Computed values

Formula  Space group  System  Theory  Remark  E_opt (vertical), electron photoionization to the conduction band from charge 0 [eV]
monoclinic HfO2  P21/c  F on O's site, on the O site with 3 Hf neighbours at a mean 2.08 Å, net spin 0 μB at charge +1 and 1 μB at charge 0  hybrid DFT (HSE06)  such energies were too low in their lab check  1.20